Simulation summary

gas-phase reaction TaF4Cl → TaF4 + Cl by PBE0-D3(BJ) => bond dissociation enthalpy, ΔH_298 411.1 kJ/mol, entropy of reaction at 298 K and 1 bar 136 J/(mol K)
the gas-phase reaction V(OH)4 → V(OH)3 + OH by ωB97M-V//PBE0-D3(BJ) (remark: not checked against measurements) => bond dissociation enthalpy, ΔH_298 368.8 kJ/mol, reaction free energy at 298 K and 1 bar 315 kJ/mol, reaction free energy at 500 K and 1 bar 280 kJ/mol, reaction free energy at 700 K and 1 bar 244 kJ/mol
gas-phase reaction MgCp2(NCMe) → MgCp2 + MeCN, NCMe: acetonitrile by ωB97M(2)//PBE0-D3(BJ) (remark: not checked against measurements) => bond dissociation enthalpy, ΔH_298 16.9 kJ/mol
the gas-phase reaction SeMe(OH) → SeMe + OH by ωB97M-V//PBE0-D3(BJ) (remark: not checked against measurements) => bond dissociation enthalpy, ΔH_298 263.2 kJ/mol, reaction free energy at 298 K and 1 bar 223 kJ/mol, reaction free energy at 500 K and 1 bar 195 kJ/mol, reaction free energy at 700 K and 1 bar 168 kJ/mol
gas-phase reaction ZrF4(PMe3) → ZrF4 + PMe3 by r²SCAN-D4//PBE0-D3(BJ) (remark: not checked against measurements) => bond dissociation enthalpy, ΔH_298 80.5 kJ/mol
the gas-phase reaction ZnEt2(C2H4) → ZnEt2 + C2H4 by PBE0-D3(BJ) (remark: not checked against measurements; a ligand is only loosely held) => bond dissociation enthalpy, ΔH_298 13.2 kJ/mol, entropy of reaction at 298 K and 1 bar 130 J/(mol K)
the gas-phase reaction InEtCl2 → InCl2 + Et by ωB97M(2)//PBE0-D3(BJ) (remark: not checked against measurements) => bond dissociation enthalpy, ΔH_298 249.6 kJ/mol
gas-phase reaction SiCl3(Me-amd) → SiCl3 + Me-amd, Me-amd: N,N'-dimethylacetamidinato by CCSD(T)//PBE0-D3(BJ) (remark: not checked against measurements; the program warned about an electronic state) => bond dissociation enthalpy, ΔH_298 442.3 kJ/mol
the gas-phase reaction MnCp(CO)2(PF3) → MnCp(CO)(PF3) + CO by CCSD(T)//PBE0-D3(BJ) (remark: a ground state's spin is unsure) => bond dissociation enthalpy, ΔH_298 239.1 kJ/mol
gas-phase reaction Sn(OiPr)4 → Sn(OiPr)3 + OiPr by PBE0-D3(BJ) (remark: not checked against measurements) => bond dissociation enthalpy, ΔH_298 302.6 kJ/mol, entropy of reaction at 298 K and 1 bar 208 J/(mol K)
the gas-phase reaction MoCpH(CO)3 → MoCp(CO)3 + H by ωB97M(2)//PBE0-D3(BJ) (remark: not checked against measurements) => bond dissociation enthalpy, ΔH_298 286.8 kJ/mol
gas-phase reaction SiEt4 → SiEt3 + Et by ωB97M(2)//PBE0-D3(BJ) => bond dissociation enthalpy, ΔH_298 374.9 kJ/mol
gas-phase reaction TaF4(NHMe) → TaF4 + NHMe by ωB97M-V//PBE0-D3(BJ) (remark: not checked against measurements) => bond dissociation enthalpy, ΔH_298 380.8 kJ/mol, reaction free energy at 298 K and 1 bar 328 kJ/mol, reaction free energy at 500 K and 1 bar 291 kJ/mol, reaction free energy at 700 K and 1 bar 255 kJ/mol
gas-phase reaction B(SiH3)Cl2 → B(SiH3)Cl + Cl by r²SCAN-D4//PBE0-D3(BJ) (remark: not checked against measurements) => bond dissociation enthalpy, ΔH_298 481.5 kJ/mol
gas-phase reaction Mo(vtms)(CO)5 → Mo(CO)5 + SiMe3(vinyl), vtms: vinyltrimethylsilane by ωB97M-V//PBE0-D3(BJ) (remark: this method missed its lab check) => bond dissociation enthalpy, ΔH_298 123.7 kJ/mol, reaction free energy at 298 K and 1 bar 68 kJ/mol, reaction free energy at 500 K and 1 bar 28 kJ/mol, reaction free energy at 700 K and 1 bar -12 kJ/mol
gas-phase reaction V(OtBu)4 → V(OtBu)3 + OtBu by ωB97M(2)//PBE0-D3(BJ) (remark: not checked against measurements) => bond dissociation enthalpy, ΔH_298 378.8 kJ/mol
the gas-phase reaction Rh(acac)(C2H4)2 → Rh(C2H4)2 + acac, acac: acetylacetonato by ωB97M(2)//PBE0-D3(BJ) (remark: not checked against measurements) => bond dissociation enthalpy, ΔH_298 390.9 kJ/mol
gas-phase reaction ScEt3 → ScEt2 + Et by PBE0-D3(BJ) (remark: not checked against measurements) => bond dissociation enthalpy, ΔH_298 271.1 kJ/mol, entropy of reaction at 298 K and 1 bar 182 J/(mol K)
gas-phase reaction Cr(CO)5(NCMe) → Cr(CO)4(NCMe) + CO, NCMe: acetonitrile by PBE0-D3(BJ) (remark: this method missed its lab check) => bond dissociation enthalpy, ΔH_298 163.4 kJ/mol, entropy of reaction at 298 K and 1 bar 174 J/(mol K)
gas-phase reaction SnHEt3 → SnEt3 + H by ωB97M(2)//PBE0-D3(BJ) => bond dissociation enthalpy, ΔH_298 318.4 kJ/mol
the gas-phase reaction CoF2 → CoF + F by r²SCAN-D4//PBE0-D3(BJ) (remark: the program warned about an electronic state) => bond dissociation enthalpy, ΔH_298 528.8 kJ/mol
gas-phase reaction CoCl2(CO) → CoCl2 + CO by r²SCAN-D4//PBE0-D3(BJ) (remark: this method missed its lab check; a ground state's spin is unsure) => bond dissociation enthalpy, ΔH_298 60.4 kJ/mol
the gas-phase reaction MoO2Cl2(NMe3) → MoO2Cl2 + NMe3 by CCSD(T)//PBE0-D3(BJ) => bond dissociation enthalpy, ΔH_298 96.7 kJ/mol
gas-phase reaction Cu(nacnac)(C2Me2) → Cu(nacnac) + butyne, C2Me2: 2-butyne, butyne: 2-butyne, nacnac: N,N'-dimethyl-2,4-pentanediiminato by CCSD(T)//PBE0-D3(BJ) => bond dissociation enthalpy, ΔH_298 123.5 kJ/mol
the gas-phase reaction ZrCl2(OH)2 → ZrCl(OH)2 + Cl by r²SCAN-D4//PBE0-D3(BJ) (remark: not checked against measurements) => bond dissociation enthalpy, ΔH_298 492.4 kJ/mol
the gas-phase reaction GaF3(AsH3) → GaF3 + AsH3 by ωB97M(2)//PBE0-D3(BJ) (remark: this method missed its lab check) => bond dissociation enthalpy, ΔH_298 70.3 kJ/mol
gas-phase reaction InMe2(OtBu) → InMe(OtBu) + Me by ωB97M-V//PBE0-D3(BJ) (remark: not checked against measurements) => bond dissociation enthalpy, ΔH_298 263.6 kJ/mol, reaction free energy at 298 K and 1 bar 218 kJ/mol, reaction free energy at 500 K and 1 bar 185 kJ/mol, reaction free energy at 700 K and 1 bar 153 kJ/mol
gas-phase reaction Sr(acac)2 → Sr(acac) + acac, acac: acetylacetonato by CCSD(T)//PBE0-D3(BJ) (remark: not checked against measurements) => bond dissociation enthalpy, ΔH_298 491.7 kJ/mol
gas-phase reaction SnMe3(OSiH3) → SnMe3 + OSiH3 by CCSD(T)//PBE0-D3(BJ) (remark: not checked against measurements) => bond dissociation enthalpy, ΔH_298 435.3 kJ/mol
the gas-phase reaction GaMe2(O2CH) → GaMe2 + O2CH by PBE0-D3(BJ) (remark: not checked against measurements) => bond dissociation enthalpy, ΔH_298 467.5 kJ/mol, entropy of reaction at 298 K and 1 bar 187 J/(mol K)
gas-phase reaction Pb(OH)3 → Pb(OH)2 + OH by r²SCAN-D4//PBE0-D3(BJ) (remark: not checked against measurements) => bond dissociation enthalpy, ΔH_298 107.4 kJ/mol
gas-phase reaction NbF4(NHMe) → NbF4 + NHMe by r²SCAN-D4//PBE0-D3(BJ) (remark: not checked against measurements) => bond dissociation enthalpy, ΔH_298 322.2 kJ/mol